Compound  Symmetry  System  Functional  Remark  Result
organosilicate glass (SiCOH) with 25% of its bridges as Si-CH₂-Si (Si₃₂C₁₆O₄₈H₃₂ model)  -  reaction Si-C + H2 → Si-H + H-C of one molecule with one Si-C bond, mean over 3 typical bonds  r²SCAN on r²SCAN+rVV10 geometries  barely checked against measurements; the glass is a bond-switching model; probably about 0.2 eV too low, to judge by coupled cluster on molecules  transition-state energy (relative to the free gas and the empty glass) 3.05 eV; activation barrier (from the molecule's lowest state beside the bond) 3.05 eV
the gas-phase dissociation Nb(NMe2)4 → Nb(NMe2)3 + NMe2  -  -  r²SCAN-D4//ωB97X-D3(BJ)  not checked against measurements  bond dissociation energy at 0 K 3.33 eV
Mg in place of one Al atom 4.2 Å below the Al/Ni-terminated NiAl(110) surface  -  -  BEEF-vdW on rescaled rev-vdW-DF2 geometries  the same calculation in rev-vdW-DF2 missed its lab check on pure metals  substitution energy (Mg taken from solid Mg, Al returned to solid Al) 0.87 eV
amorphous SiO₂ with 4.1 OH/nm²  -  band of the bend of CH bonded to two C (the 3rd highest in wavenumber of 6 such; 2 modes per cell) at the reacting site after the step O-H* + SiPh(OMe)3 → O-SiPh(OMe)2* + MeOH, 1.5 nm² cell  r²SCAN+rVV10  such values missed their lab check in r2SCAN+rVV10; one small patch, and a learned potential made the glass; the product may have lower forms  harmonic wavenumber of the band's lowest mode 1188 cm-1; harmonic wavenumber of the band's highest mode 1211 cm-1
single Ge-for-Co substitution 4.3 Å under the mixed Co–Si termination of CoSi(100)  -  -  BEEF-vdW on rescaled rev-vdW-DF2 geometries  the same calculation in rev-vdW-DF2 missed its lab check on pure metals; the clean slab may be magnetic  substitution energy (Ge taken from solid Ge, Co returned to ferromagnetic solid Co) 3.55 eV
gaseous RhH(CO)3  -  name: tricarbonylhydridorhodium  B2GP-PLYP-D3(BJ)//ωB97X-D3(BJ)  not checked against measurements  vertical ionization energy 8.78 eV; adiabatic ionization energy 8.63 eV; vertical electron affinity 0.89 eV; adiabatic electron affinity 1.38 eV; anion vertical detachment energy 2.23 eV
bare Rh(111) slab  -  surface Rh atom (bonded to 9 Rh, and to C and Al of the adsorbate; 0.2 Å above the adsorbate-free surface's top heavy atom) beside intact adsorbed AlMeCl2, coverage 1.01 per nm²  r²SCAN on r²SCAN+rVV10 geometries  -  Bader charge of Rh (ground state) -0.21 e; Bader charge of Rh (with the core hole, counting its charge) -0.28 e
Al2 Lu1  Fd3̄m, no. 227  Cl at an interstitial site  LAK + defect scattering theory  not checked against measurements  residual resistivity in the dilute limit 31.8 μΩ cm per at.%
trisilylamine adsorbed on bare TiN(100)  -  coverage 0.86 per nm², intact  rev-vdW-DF2  at best metastable, as a reacted form is lower in r2SCAN+rVV10  shortest bond from adsorbate Si to surface N 1.77 Å
TiSi2  Cmcm  free-standing 0.46 nm thick (110) film, 8 atomic layers, both faces Si-terminated and cut 0.40 Å above the next Si layer, 300 K, current along [1-10]  RPBE on rescaled r²SCAN geometries  not checked against measurements  ballistic conductance per width 3.69 G₀/nm; ballistic conductance per cross-sectional area 0.622 ×10¹⁵ S/m²; ratio to the bulk's ballistic conductance per area 2.62; ratio to the bulk's conductivity (at the same constant relaxation time) 2.53
amorphous HfO₂ with 6.7 OH/nm²  -  MoO2Cl2 adsorbed on a full inhibitor layer of acetylacetone (enol) (bound by Hacac + OH* → C5H7O2* + H2O; 3.3 per nm²), less one molecule per cell,, 1.19 nm² cell, gas at 10 Pa  transition-state theory on HSE06-D3(BJ)//r²SCAN+rVV10  not checked against measurements; one patch of a glass that a learned potential made; with estimated vibrations  log10 of the equilibrium fractional coverage by the intact molecule, ignoring reactions (400 °C) -3.6
free pair of neutral gallium and gold atoms  -  lowest electronic state found  scalar-relativistic r²SCAN  -  highest occupied orbital energy (0.8 Å apart) -5.04 eV; highest occupied orbital energy (0.9 Å apart) -5.32 eV; highest occupied orbital energy (1 Å apart) -5.14 eV; highest occupied orbital energy (1.1 Å apart) -4.38 eV; highest occupied orbital energy (1.2 Å apart) -4.05 eV; highest occupied orbital energy (1.3 Å apart) -4.38 eV
polar orthorhombic Hf₀.₅Zr₀.₅O₂ with Ti substituting for 12.5% of the cations  -  stress-free, one quasi-random Hf14Zr14Ti4O64 cell, single domain, axis 1 the long one and 3 along the polarization as counted from fluorite  PBEsol  not checked against measurements; uncertain, as one strain is very soft  piezoelectric constant d31 -9.6 pm/V; piezoelectric constant d32 -2.8 pm/V; piezoelectric constant d15 -7.6 pm/V; piezoelectric constant d24 9.1 pm/V
ZrO₂ in the monoclinic P21/c phase  -  clamped to the polar phase's (101) plane at -2% biaxial strain, in its own lowest orientation  r²SCAN+rVV10  the monoclinic phase is strongly distorted  mean Born effective charge of Zr 5.38 e; mean Born effective charge of O -2.69 e
Σ3 (112)[11̄0] symmetric tilt grain boundary of CsCl-structured RuAl with substitutional Mn on Al sites  -  4.59 solute atoms per nm²  r²SCAN + Landauer transport  this method missed its lab check on pure metals' clean boundaries; what a magnetic solute adds depends strongly on the functional; may not be converged  specific resistance added to the clean boundary's 0.338 fΩ m²; specific resistance 0.993 fΩ m²; mean electron reflection probability 57.6 %; Landauer conductance per area 0.5799 ×10¹⁵ S/m²
4H-carborundum  P6₃mc, no. 186  Ti at an interstitial site, net spin 2 μB at charge +2 and 3 μB at charge +1  DD-r²SCAN  such values missed their lab check  vertical emission energy if radiative (electron capture at charge +2) 1.12 eV; vertical photoionization energy (electron release from charge +1) 1.83 eV; vertical emission energy if radiative (hole capture at charge +1) 1.67 eV; vertical photoionization energy (hole release from charge +2) 2.38 eV
Si–O bond cleavage in Si(NH₂)(OH)₂-OSiH₃ (silicon oxynitride cluster model) via acid hydrolysis with H₃O⁺ in water  -  3 further explicit waters, etchant at 1 mol/L, an alternative to the lowest path found, associative path  DLPNO-CCSD(T)/CBS//B3LYP-D4 plus ωB97M-V/SMD solvation  this method missed its lab check  Gibbs energy barrier at 25 °C (largest rise from the reactants or any minimum reached first) 40.5 kJ/mol
amorphous Si₃N₄ (4.3 NH₂ and 4.3 NH per nm²) with WCl₅ chemisorbed at a surface N-H site as N-WCl₄* after loss of HCl  -  reaction WCl4* + H2 → WHCl3* + HCl, 1.16 nm² cell  r²SCAN+rVV10  one patch of a glass that a learned potential made; the slab has a lower form  Bader charge of the reacting N atom at the transition state -2.02 e; Bader charge of the reacting W atom at the transition state 2.20 e; Bader charge of the reacting Cl atom at the transition state -0.64 e
bare Ru(0001)  -  dichlorobis(cyclopentadienyl)hafnium adsorbed on a full inhibitor layer of (dimethylamino)trimethylsilane (bound by SiMe3(NMe2) → SiC5H14N* + ½ H2; 1.9 per nm²), less one molecule per cell,, 1.57 nm² cell  r²SCAN+rVV10  not checked against measurements  molecular adsorption energy (negative if bound) -1.86 eV
NbCl₅(NH₃)(g) dissociating to NbCl₅(g) and NH₃(g)  -  -  B2GP-PLYP-D3(BJ)//ωB97X-D3(BJ)  not checked against measurements  bond dissociation energy at 0 K 1.10 eV
HfO₂:(Ca,Nb) in the polar Pca2₁ phase, on 3.12% and 6.25% of cation sites respectively  -  stress-free, one quasi-random Hf29Nb2CaO64 cell  r²SCAN+rVV10  not checked against measurements  lattice constant a 5.234 Å; lattice constant b 5.017 Å; lattice constant c 5.046 Å
wurtzite gallium mononitride  -  Ga vacancy, net spin 1 μB at charge -2 and 0 μB at charge -3  DD-r²SCAN  such barriers missed their lab check, and real ones can be far lower  classical capture barrier from the configuration-coordinate curves (electron capture at charge -2) 0.09 eV; Marcus capture barrier (electron capture at charge -2) 0.12 eV; Marcus capture barrier (hole capture at charge -3) 1.36 eV
Cd diffusion in the Σ9 symmetric tilt grain boundary of fcc Cu with (221) boundary plane and [11̄0] tilt axis  -  -  PBEsol  the same calculation in r2SCAN missed its lab check  energy of the substitutional Cd above the most stable state of Cd there 0.05 eV; energy of the pair of substitutional Cd and a vacancy on Cu sites above the most stable state of Cd there 0.00 eV; energy of the Cd interstitial or interstitialcy above the most stable state of Cd there 0.90 eV
pristine p(2×2)-reconstructed Si(100) with buckled dimers  -  C atom (bonded to 2 C and O) of intact adsorbed hexafluoroacetylacetone (enol), coverage 0.85 per nm²  HSE06 ΔSCF on r²SCAN+rVV10 geometries  its lab check passed, but had no case like this; less sure, as electrons probably drifted into a level that the hole pulls down  core-level C 1s binding energy (from the vacuum level of the adsorbate-free surface, calibrated to one measured line) 291.83 eV
the aqueous half-reaction [TeO2(OH)4]²⁻ + 2 H⁺ + 2 e⁻ ⇌ [TeO2(OH)2]²⁻ + 2 H2O  -  -  ωB97M-V/SMD//B3LYP-D4 with 12 explicit outer waters plus a DLPNO-CCSD(T) correction found without them  the method's mean absolute error on like measurements is 0.09 V  standard reduction potential vs SHE 0.90 V
bare wz-ZnO(101̄0)  -  reaction Zn* + 2 HCl(g) + 2 PMe3(g) → Zn vacancy holding 2 H + ZnCl2(PMe3)2(g) at a top Zn atom (originally bonded to 3 O), 1.34 nm² cell  RPBE//r²SCAN+rVV10  not checked against measurements  overall reaction energy per atom removed -2.85 eV
Ruddlesden-Popper phase Ca₂HfO₄  -  (001) film at -2% biaxial strain, space group Pbca, the ideal Ruddlesden-Popper cell's axes a ≤ b, single domain at 0 K and fixed strain  PBEsol  not checked against measurements  lowest principal static permittivity 15.6; middle principal static permittivity 19.7; highest principal static permittivity 21.4
bare alpha-Al₂O₃ (0001)  -  C atom (in C4H12NSi; bonded to 3 H and Si; C-Si 1.84 Å) of the adsorbed product of the step SiMe2(NMe2)2 → SiMe2(NMe2)* + NMe2*, coverage 0.73 per nm²  HSE06 ΔSCF on r²SCAN+rVV10 geometries  its lab check passed, but had no case like this; the product may have lower forms  core-level C 1s binding energy (from the vacuum level of the adsorbate-free surface, calibrated to one measured line) 288.59 eV
one In atom on suspended single-layer 1H-WSe₂ with one O substituting for Se on the upper side  -  -  RPBE on r²SCAN+rVV10 geometries  the same calculation in r2SCAN+rVV10 missed its lab check  binding energy (at its deepest site, against the free atom, positive if bound) 0.36 eV; energy relative to the free atom (at the transition state for passing through) 5.60 eV; energy relative to an adatom on the pristine sheet (at its deepest site) -0.26 eV; energy relative to an adatom on the pristine sheet (at the transition state for passing through) 5.70 eV
gaseous SOCl2⁺  -  doublet, cation of: thionyl chloride  ωB97X-D3(BJ)  -  zero-point energy 0.204 eV
tetragonal (P42/nmc) ZrO2 with Al on 12.5% of the cation sites, Si on 6.25% of the cation sites and compensating vacancies on 3.12% of the O sites  -  stress-free, one quasi-random Zr26Al4Si2O62 cell  LDA  not checked against measurements  mean optical permittivity 5.15
a-GaZnO (Ga:Zn = 2:1)  -  Zn atom (bonded to 4 O; 2.55 Å from the defect) at interstitial H (charge -1; as a hydroxyl; nearest metals Zn at 2.6 Å, Zn at 2.6 Å, Zn at 2.6 Å, Zn at 2.7 Å and Zn at 2.7 Å)  HSE06 on r²SCAN geometries  such values missed their lab check; a learned potential made the glass; metals trap two of the electrons, and in HSE06 such forms are almost never as stable as charge +1; includes a lasting rearrangement of the glass  quadrupole coupling C_Q of ⁶⁷Zn -22.3 MHz